[one-shot HSE06 on r2SCAN+rVV10 orbitals and geometries] freestanding (001)-oriented monoclinic HfO2 (P21/c) thin film with a thickness of 6 cation layers, 2 HF adsorbed on each surface per 26 Å² cell (remark: not checked against measurements; sensitive to the arrangement of H; the k-mesh can miss a band edge): surface ionization potential on the side where the vacuum level lies higher = 8.74 eV, ionization energy of the surface with the lower vacuum level = 8.17 eV, electron affinity (E_vac − EC), higher-E_vac face = 2.87 eV, χ (surface with lower E_vac) = 2.29 eV, calculated energy band gap (counting any surface states) = 5.87 eV
[HSE06 on r2SCAN+rVV10 geometries] a free-standing (001) film of 6 cation layers cut from polar orthorhombic (Pca21) ZrO2, polar axis c, with 2 × (OH⁻ added on the positive face and H⁺ added on the negative face) per 27 Å² cell, faces named by its polarization as cut (remark: not checked against measurements; the film left that phase as it relaxed, and what it became depends on the search; sensitive to the arrangement of H; the k-mesh can miss a band edge): ionization energy at the positive polar face = 7.91 eV, IP on the negative side of the polarization = 7.91 eV, electron affinity (positive polarization face) = 2.55 eV, EA (negative polar face) = 2.55 eV, calculated energy band gap (counting any surface states) = 5.36 eV
[one-shot HSE06 on r2SCAN+rVV10 orbitals and geometries] vacuum-separated Hf0.5Zr0.5O2 (010) slab containing 2 cation planes and constructed from the non-centrosymmetric orthorhombic structure (space group Pca2_1), both faces modified, each with 2 × (2 F replacing one O) per 27 Å² cell, Hf and Zr occupying alternate planes, polar along c (remark: not checked against measurements; it may have no barrier to the lower form; only metastable; the k-mesh can miss a band edge): average ionization potential of the two surfaces = 11.19 eV, χ (mean of both faces) = 4.19 eV, calculated energy band gap (counting any surface states) = 7.00 eV